With RPBE, we obtain for Au solute at the Σ13 (320)/[001] symmetrical tilt grain boundary of fcc Cu (one segregated atom for every 0.69 nm² of boundary) (remark: the same calculation in r2SCAN missed its lab check) a segregation energy from a substitutional site in bulk Cu (negative if bound) (most stable site) of -0.50 eV.